DFT results

## Ra5Nb4O15 (space group No. 164), (01-12) surface plane
r²SCAN results
surface energy: 0.77 J m⁻²